First-principles data

When Ni<sub>2</sub>Co<sub>7</sub> (No. 162) is calculated with HISS, the electronic density of states near the Fermi level (within about 0.2 eV) is 0.392 states/eV per atom, the spin polarization around the Fermi energy is -45.05 % and the largest local magnetic moment (spin contribution) is 2.306 Bohr magnetons.

When NiTa (No. 221) (at the lattice parameters of TaCu) is calculated with r²SCAN, the electronic density of states near the Fermi level (within about 0.2 eV) is 0.953 states/eV per atom, the spin polarization around the Fermi energy is -23.57 % and the largest local magnetic moment (spin contribution) is 0.453 Bohr magnetons.

We ran GGA-PBEsol on Ag<sub>2</sub>Au<sub>6</sub>Mn (No. 12) (+1.2% isotropic strain within the (100) plane) and found that its electronic density of states near the Fermi level (within about 0.2 eV) is 0.309 states/eV per atom, its spin polarization around the Fermi energy is -6.35 %, its largest local magnetic moment (spin contribution) is 4.082 Bohr magnetons, its E<sub>strained</sub> − E<sub>unstrained</sub> is 2.818 meV per atom and its half-trace of the in-plane stress tensor (compression negative) is 2.194 GPa.

We ran LDA+U on Tl5CuO2Te (P4/mmm) and found that its electronic density of states near the Fermi level (within about 0.2 eV) is 0.255 states/eV per atom.

When BaLaTi2O6 (P4/mmm) is calculated with rSCAN, the electronic density of states near the Fermi level (within about 0.2 eV) is 0.275 states/eV per atom.

When Au<sub>6</sub>Pd<sub>2</sub>Ru (No. 71) is calculated with r²SCAN (remark: doubtful), the electronic density of states near the Fermi level (within about 0.2 eV) is 0.633 states/eV per atom and the largest local magnetic moment (spin contribution) is 2.204 Bohr magnetons.

When SrRuO3 (P63mc) (at 15 GPa) is calculated with WC, the electronic density of states near the Fermi level (within about 0.2 eV) is 0.678 states/eV per atom.

When IrCo4Ni2 (R3m) (-3% biaxial strain in the (0001) plane, other dimensions held) is calculated with BEEF-vdW, the electronic density of states near the Fermi level (within about 0.2 eV) is 1.113 states/eV per atom, the spin polarization around the Fermi energy is -47.71 % and the largest local magnetic moment (spin contribution) is 1.678 Bohr magnetons.

We ran HSE on CoUBa<sub>2</sub>O<sub>6</sub> (No. 225) (remark: doubtful) and found that its electronic density of states near the Fermi level (within about 0.2 eV) is 0.469 states/eV per atom and its spin polarization around the Fermi energy is -100 %.

When Hg<sub>6</sub>Mg<sub>2</sub>Sr (No. 71) (+3.6% isotropic strain within the (001) plane) is calculated with vdW-DF3-opt2, the electronic density of states near the Fermi level (within about 0.2 eV) is 0.359 states/eV per atom.

We ran GGA-PBEsol on Sn<sub>3</sub>In<sub>5</sub> (No. 123) (remark: doubtful) and found that its electronic density of states near the Fermi level (within about 0.2 eV) is 0.427 states/eV per atom.

We ran HSE on ZnBaSb<sub>2</sub> (No. 129) (+1.6% isotropic strain within the (001) plane) (remark: doubtful) and found that its electronic density of states near the Fermi level (within about 0.2 eV) is 0.107 states/eV per atom.

We ran HSE12s on ordered Ta<sub>0.5</sub>Nb<sub>0.5</sub>Sn<sub>2</sub> (No. 97) and found that its electronic density of states near the Fermi level (within about 0.2 eV) is 0.493 states/eV per atom.

We ran HSE on Mn<sub>4</sub>C<sub>3</sub>O (No. 65) and found that its electronic density of states near the Fermi level (within about 0.2 eV) is 0.174 states/eV per atom, its spin polarization around the Fermi energy is 38.73 % and its largest local magnetic moment (spin contribution) is 3.511 Bohr magnetons.

When HfGe (Immm) is calculated with WC, the electronic density of states near the Fermi level (within about 0.2 eV) is 0.861 states/eV per atom and the average Fermi velocity is 3.702 10⁵ m/s.

When Ni<sub>3</sub>Hf<sub>2</sub>Y<sub>2</sub> (No. 166) (at the lattice parameters of Y<sub>2</sub>Hf<sub>2</sub>Ir<sub>3</sub>) is calculated with LDA, the electronic density of states near the Fermi level (within about 0.2 eV) is 0.835 states/eV per atom.

We ran LAK on WGe<sub>2</sub> (No. 139) (+3.6% isotropic strain within the (001) plane) and found that its electronic density of states near the Fermi level (within about 0.2 eV) is 0.148 states/eV per atom, its E<sub>strained</sub> − E<sub>unstrained</sub> is 47.82 meV per atom and its half-trace of the in-plane stress tensor (compression negative) is 12.89 GPa.

When Pd<sub>6</sub>CoFe (No. 123) (under 2.5 GPa pressure) is calculated with LDA, the electronic density of states near the Fermi level (within about 0.2 eV) is 1.426 states/eV per atom, the spin polarization around the Fermi energy is -59.58 % and the largest local magnetic moment (spin contribution) is 3.125 Bohr magnetons.

We ran LDA on GaCu<sub>3</sub> (No. 225) and found that its electronic density of states near the Fermi level (within about 0.2 eV) is 0.254 states/eV per atom and its average Fermi velocity is 12.15 10⁵ m/s.

When Sn<sub>2</sub>TiSe<sub>6</sub> (No. 148) is calculated with r²SCAN+rVV10, the electronic density of states near the Fermi level (within about 0.2 eV) is 0.194 states/eV per atom.

When SnAlTa<sub>4</sub> (No. 97) (at the lattice parameters of Ta<sub>4</sub>AlGe) is calculated with GGA-PBEsol, the electronic density of states near the Fermi level (within about 0.2 eV) is 0.653 states/eV per atom.

When Al<sub>4</sub>CuCo<sub>2</sub>Ru (No. 166) is calculated with r²SCAN, the electronic density of states near the Fermi level (within about 0.2 eV) is 0.694 states/eV per atom.

When rutile TaO2 (P42/mnm) (+2.25% uniaxial strain along [100], other dimensions held) is calculated with v2-sregTM, the electronic density of states near the Fermi level (within about 0.2 eV) is 0.377 states/eV per atom.

We ran LDA (VWN) on Y2Al3Si2 (C2/m) (-3.6% biaxial strain in the (100) plane) and found that its electronic density of states near the Fermi level (within about 0.2 eV) is 0.299 states/eV per atom.